Simulation summary

| Compound | Space group | Theory | Average Cr-site bond length (3 nearest neighbors) [Å] |
|---|---|---|---|
| Hf4VCrN4 | Cm | r2SCAN | 2.007 |
| W3CrO12 | Cm, No. 8 | r2SCAN | 1.633 |